Simulation summary

Co₁₀NiPd [P3m1, trigonal] / PET-OMat-S (machine-learned potential) / cell volume per atom: 11 Å3/atom